ScMn2AlAs [I4mm] (spins alternating (100) planes) was studied in PBEsol, where its crystal density equals 5.556 g/cm^3 and its mean nearest-neighbor separation equals 2.500 angstrom.
Within PBE+D3(BJ), WSTe [P-3m1] (P-3m1 order with 15% unlike pairs) is found to have a crystal density of 9.244 g/cm^3, a mean nearest-neighbor separation of 2.572 angstrom, a lattice constant a of 3.313 angstrom and a unit-cell parameter c of 25.97 angstrom.
C$_{2}$Ge$_{5}$Si [No. 156] was studied in r2SCAN+rVV10, where its crystal density equals 4.768 g/cm^3, its mean nearest-neighbor separation equals 2.163 angstrom, its lattice constant a equals 3.721 angstrom, its unit-cell parameter c equals 12.06 angstrom and its mean Si-site bond distance (CN = 4) equals 2.342 angstrom.
Within PBE, HfNb$_{2}$O$_{8}$Zr [No. 21] is found to have a crystal density of 5.803 g/cm^3, a mean nearest-neighbor separation of 2.059 angstrom, a lattice constant a of 5.676 angstrom, a b of 10.37 angstrom, a unit-cell parameter c of 5.677 angstrom and a mean Nb-site bond distance (CN = 6) of 2.062 angstrom.
Within PBEsol, CuFeMn$_{4}$O$_{8}$ [No. 216] (remark: not the ground state) is found to have a crystal density of 5.755 g/cm^3, a mean nearest-neighbor separation of 1.925 angstrom, a lattice constant a of 8.139 angstrom and a mean Fe-site bond distance (CN = 4) of 1.912 angstrom.
HfN$_{2}$Nb [No. 187] was studied in r2SCAN, where its crystal density equals 11.24 g/cm^3, its mean nearest-neighbor separation equals 2.225 angstrom, its lattice constant a equals 3.036 angstrom, its unit-cell parameter c equals 5.542 angstrom and its mean Nb-site bond distance (CN = 6) equals 2.215 angstrom.
IrNiW$_{2}$ [No. 47] was studied in PBE, where its crystal density equals 17.85 g/cm^3, its mean nearest-neighbor separation equals 2.669 angstrom, its lattice constant a equals 2.736 angstrom, its b equals 3.904 angstrom, its unit-cell parameter c equals 5.387 angstrom and its mean Ir-site bond distance (CN = 12) equals 2.738 angstrom.
Ce2NiZrO6 [Fm-3m] was studied in PBE, where its crystal density equals 6.800 g/cm^3 and its lattice constant a equals 8.010 angstrom.
Within PBEsol, BAl2As3 [P3m1] is found to have a crystal density of 4.042 g/cm^3, a mean nearest-neighbor separation of 2.267 angstrom, a lattice constant a of 3.801 angstrom, a unit-cell parameter c of 9.509 angstrom and an As-site bond distance averaged over the first neighbor shell of 2.334 angstrom.
Within r2SCAN+rVV10, S$_{2}$SnZn [No. 187] is found to have a crystal density of 3.783 g/cm^3, a mean nearest-neighbor separation of 2.414 angstrom, a lattice constant a of 3.809 angstrom, a unit-cell parameter c of 17.34 angstrom and a mean S-site bond distance (CN = 3) of 2.414 angstrom.
Within PBEsol, Tl2InBiF6 [Fm-3m] is found to have a crystal density of 6.791 g/cm^3, a mean nearest-neighbor separation of 2.487 angstrom, a lattice constant a of 9.390 angstrom and a mean Bi-site bond distance (CN = 6) of 2.255 angstrom.
MoS$_{2}$Se$_{2}$W [No. 187] was studied in PBE+D3(BJ), where its crystal density equals 7.521 g/cm^3, its mean nearest-neighbor separation equals 2.469 angstrom, its lattice constant a equals 3.213 angstrom, its unit-cell parameter c equals 12.40 angstrom and its mean W-site bond distance (CN = 6) equals 2.523 angstrom.
Within PBE, ZrVN [Pmn21] is found to have a crystal density of 6.542 g/cm^3, a mean nearest-neighbor separation of 2.098 angstrom, a lattice constant a of 3.054 angstrom, a b of 5.282 angstrom, a unit-cell parameter c of 4.915 angstrom and a mean V-site bond distance (CN = 3) of 2.042 angstrom.
W2Sn2S7Se [Pm] was studied in r2SCAN+D3(BJ), where its crystal density equals 5.932 g/cm^3, its mean nearest-neighbor separation equals 2.453 angstrom, its lattice constant a equals 6.319 angstrom, its b equals 3.353 angstrom, its unit-cell parameter c equals 12.00 angstrom and its cell angle beta (conventional cell) equals 90.20 °.
MoAs (molybdenum monoarsenide) [No. 109] was studied in PBEsol, where its crystal density equals 8.918 g/cm^3, its mean nearest-neighbor separation equals 2.535 angstrom, its lattice constant a equals 3.326 angstrom, its unit-cell parameter c equals 11.50 angstrom and its mean Mo-site bond distance (CN = 6) equals 2.539 angstrom.
Within r2SCAN, CPTa$_{2}$ [No. 194] is found to have a crystal density of 12.44 g/cm^3, a mean nearest-neighbor separation of 2.307 angstrom, a lattice constant a of 3.300 angstrom, a unit-cell parameter c of 11.47 angstrom and a mean Ta-site bond distance (CN = 3) of 2.218 angstrom.